- clean GaN(11-20), reaction SiH2Cl2(g) → SiH2Cl* + Cl* (dissociative adsorption; SiH2Cl goes to the N atom and Cl to the Ga atom) at two bonded surface atoms (bare Ga and bare N), 1.14 nm² cell: RPBE//r2SCAN+rVV10 (remark: not checked against measurements) adsorption energy before reaction (negative if bound) 0.05 eV, reaction energy (from the separated reactants to the product) -1.05 eV
- otherwise H-covered 4H-SiC(0001) with bilayer steps, reaction F* + H* → HF(g) (recombinative desorption) at an atom of a step's edge and the lower terrace's nearest (C-F and Si-H), 2.62 nm² cell: r2SCAN+rVV10 F-H distance at the transition state (a bond that the reaction forms) 1.21 Å, Si-H distance at the transition state (a bond that the reaction breaks) 1.72 Å, C-F distance at the transition state (a bond that the reaction breaks) 2.16 Å, lower bound on the transition state's imaginary frequency 1546 cm-1
- clean m-HfO$_{2}$($\bar{1}$11), surface O atom (bonded to 2 Hf, and to Hf of the adsorbate; 0.1 Å above the adsorbate-free surface's top heavy atom) beside intact adsorbed Hf(NEtMe)4, adsorbed at a surface density of 0.76 × 10¹⁴ per cm²: r2SCAN on r2SCAN+rVV10 geometries Bader charge of O (ground state) -1.31 e, Bader charge of O (with the core hole, counting its charge) -0.80 e
- Al-terminated Al$_{3}$Ti(110) with an adlayer of CH$_{3}$CH(CH$_{3}$)O, in-plane cell area 1.4 nm²: rev-vdW-DF2 (remark: the surface itself rearranges; may be far too high, as forms that rebuild the surface were set aside) work function (6.4 per nm²) 2.82 eV, mean Bader charge per adsorbate (6.4 per nm²) -0.94 e
- wet-etch step in which aqueous HF$_{2}$⁻ and NH$_{4}$⁺ together break the Si-O bond of the SiO$_{2}$ model Si(OH)F$_{2}$-OSiH$_{3}$, microsolvated by 3 additional H2O, c(preassociated etchant) = 1 mol/L, associative path: ωB97M-V/SMD//B3LYP-D4 (remark: this method missed its lab check) Gibbs energy of the fourth intermediate relative to the separated reactants (adduct, 25 °C) -1.2 kJ/mol, Gibbs energy of the fifth transition state relative to the separated reactants (Si-O breaks, 25 °C) 2.7 kJ/mol, Gibbs energy of the product complex relative to the separated reactants (25 °C) -15.1 kJ/mol
- F-terminated Si(100)-(2×1) (one F per dimer atom), Cl atom (bonded to Hf; one of 4 alike) of intact adsorbed HfCl4, adsorbed at a surface density of 0.85 × 10¹⁴ per cm²: PBEsol ΔSCF on r2SCAN+rVV10 geometries (remark: its lab check passed, but had no case like this; at best metastable, as a reacted form is lower) core-level Cl 2p3/2 binding energy (from the vacuum level of the adsorbate-free surface, calibrated to one measured line) 204.99 eV
- fcc Pt, $\mathrm{Cu_{Pt}}$: GGA-PBEsol (remark: this method missed its lab check) isotropic principal value of the elastic dipole (positive if it expands the crystal) -5.7 eV
- hexagonal NV in P$\bar{6}$m2, $\mathrm{Va_{V}}$ (q = 0): r²SCAN (remark: not checked against measurements) formation energy (against bulk V) 4.66 eV